Computed values

Crystal; System; Method; Remark; Result
polar orthorhombic (Pca21) ZrO2 with Sn on 6.25% of the cation sites; (111) film at -2% biaxial strain, one quasi-random Zr30Sn2O64 cell, uniform polarization reversal through the tetragonal structure; LDA; "the same calculation in r2SCAN+rVV10 missed its lab check; real films switch at far lower fields"; "homogeneous-switching coercive field from the path's steepest slope, forward 10.0 MV/cm; homogeneous-switching coercive field from the path's steepest slope, backward 9.6 MV/cm"
Br-covered 4H-SiC(11-20) (bare starting surface, 3.7 Br nm⁻²); reaction 1/2 Br2(g) → Br(surface), in-plane supercell area: 1.07 nm2; rev-vdW-DF2//r2SCAN+rVV10; r2SCAN+rVV10 missed its lab check on metals; "average reaction energy from zero to this coverage -1.73 eV; average reaction energy from 1.9 per nm² to this coverage -1.63 eV"
heavily doped β-Ga2O3 (C2/m) in which B occupies 1.67% of the Ga positions (N_B = 6.3×10²⁰ cm⁻³); r2SCAN cell dimensions of the dopant-free crystal, periodic neutral dopants on 4-coordinate sites with O ligands, local point group m, spin-orbit effects excluded; TASK on r2SCAN geometries; "not checked against measurements; another form is close in energy, and other methods may prefer it; other states lie between the host-like edges"; calculated energy gap between the highest occupied and lowest unoccupied bands of the doped cell on the k-point mesh 3.871 eV
(100)-oriented Si0.5Ge0.5 with every surface dimer passivated as Si–OH and Ge–H, on alternate sides of the dimer row; etch step (*Ge)(*GeH)(*Si)Si(OH) + H2O(g) + H2O(g) → (*Ge)(*Si)Si(OH)2 + *GeH2 + H2O(g) (H2O breaking the Si-Ge dimer bond, with a second H2O as the proton's relay), Si site, nearest neighbors before the step: O 1.66 Å, Si 2.36 Å, Ge 2.40 Å, Ge 2.46 Å, bond broken: 2.46 Å, cell area: 1.22 nm²; transition-state theory on HSE06-D3(BJ)//r2SCAN+rVV10; "r2SCAN+rVV10 missed its lab check on barriers; a higher saddle may lie on the way; one random arrangement of the alloy"; "log10 of the rate constant in s⁻¹ for reaction from the adsorbed state at 25 °C -7.7; log10 of the rate constant in s⁻¹ for reaction from the adsorbed state at 250 °C 0.2"